1. O₂_i molecule in a-In-Ga-Zn-O at an In:Ga:Zn atomic ratio of 2:1:3, charge 0, as a triplet O2 molecule, with O bonded to no metal, and O bonded to Zn at 2.39 Å: DFT (r2SCAN) (remark: a learned potential made the glass) O–O bond length 1.237 Å, harmonic wavenumber of the highest localised defect vibration (host immobilised) 1353 cm^-1, mean QTAIM charge of those O atoms -0.14 e